Computed values

With BEEF-vdW, we obtain for the (11-20) surface of SrMgAgZn (R3m) (9.3 Å film) a calculated bandgap energy of 0.0 eV. Calculations on the (101̄0) facet of Zr₃Ir₂PdAl₃ (No. 189) (12.3-Å-thick slab) with HSE06 yield a work function of 4.0 eV. With MVS, we obtain for the (110) facet of ordered PdIn₀.₅Ga₀.₅ (No. 123) (6.5-Å-thick slab) (remark: doubtful) a N(E) within ~0.2 eV of EF of 0.587 states/eV per atom. Calculations on a neutral S vacancy in UAsS (P4/nmm) (24-atom cell) with PBEsol yield an average outward relaxation of the first-neighbor shell around the defect of 0.015 angstrom and a largest host-atom relaxation distance of 0.041 angstrom.